Calculated properties

With r²SCAN, we obtain for CaCuO2 (P4/mmm) (at 300 K) a cubic forces at classical thermal displacements percent of harmonic of 18, a four phonon percent of heat carrying phonons scattering of 14 and a tunnelling percent of conductivity of 3. With r²SCAN, we obtain for MgGa2SiN4 (I-42m) (at 600 kelvin) a cubic forces at classical thermal displacements percent of harmonic of 19, a four phonon percent of heat carrying phonons scattering of 5 and a tunnelling percent of conductivity of 1. With r²SCAN, we obtain for Pr2Ta2O7Cl2 (C2/m) (at 600 kelvin) a cubic forces at classical thermal displacements percent of harmonic of 19, a four phonon percent of heat carrying phonons scattering of 10 and a tunnelling percent of conductivity of 15. Calculations on the zinc scandium chromium sulfide ZnScCrS4 (Imma) (at 300 kelvin) with r²SCAN yield a cubic forces at classical thermal displacements percent of harmonic of 18, a four phonon percent of heat carrying phonons scattering of 5 and a tunnelling percent of conductivity of 2. With r²SCAN+rVV10, we obtain for GaS (R-3m) (at 300 K) a cubic forces at classical thermal displacements percent of harmonic of 16, a four phonon percent of heat carrying phonons scattering of 10 and a tunnelling percent of conductivity of 0.00. With r²SCAN+rVV10, we obtain for the cesium sodium tin phosphide Cs3Na2SnP3 (Cmce) (at 300 kelvin) a cubic forces at classical thermal displacements percent of harmonic of 25, a four phonon percent of heat carrying phonons scattering of 12 and a tunnelling percent of conductivity of 15. With r²SCAN+rVV10, we obtain for Na3Y2ScSe6 (C2/m) (at 300 K) a cubic forces at classical thermal displacements percent of harmonic of 19, a four phonon percent of heat carrying phonons scattering of 11 and a tunnelling percent of conductivity of 8. With r²SCAN, we obtain for Dy3CuSnSe7 (P63) (at 300 K) a cubic forces at classical thermal displacements percent of harmonic of 19, a four phonon percent of heat carrying phonons scattering of 14 and a tunnelling percent of conductivity of 26. Calculations on Ti3O3N2 (Cmc21) (at 300 kelvin) with r²SCAN yield a cubic forces at classical thermal displacements percent of harmonic of 13, a four phonon percent of heat carrying phonons scattering of 8 and a tunnelling percent of conductivity of 9. With r²SCAN+rVV10, we obtain for the silver mercury chloride AgHgCl4 (P21/c) (at 300 kelvin) a cubic forces at classical thermal displacements percent of harmonic of 24, a four phonon percent of heat carrying phonons scattering of 22 and a tunnelling percent of conductivity of 13. With r²SCAN+U, we obtain for TiGeMoO6 (P-31c) (at 600 kelvin) a cubic forces at classical thermal displacements percent of harmonic of 18, a four phonon percent of heat carrying phonons scattering of 8 and a tunnelling percent of conductivity of 22. Calculations on the silver cobalt rhodium fluoride AgCoRhF6 (P312) (at 600 kelvin) with r²SCAN+U yield a cubic forces at classical thermal displacements percent of harmonic of 29, a four phonon percent of heat carrying phonons scattering of 25 and a tunnelling percent of conductivity of 34.